Q: What does r²SCAN+rVV10 give for a gain peak (mostly the O-H stretch of hydrogen-bonded OH bonded to Si; the higher in wavenumber of 2 such) in the infrared difference spectrum (after less before, reacting groups only, field normal to the surface, 20 cm-1 line width) of the step O-H* + MoO2Cl2 → O-MoO2Cl* + HCl on Si0.5Ge0.5(100) with OH on the Si atom and H on the Ge atom of every dimer, alternating sides along the row (1.2 nm² cell) (remark: one random arrangement of the alloy; the product may have lower forms)?
A: The harmonic wavenumber is 3698 cm-1.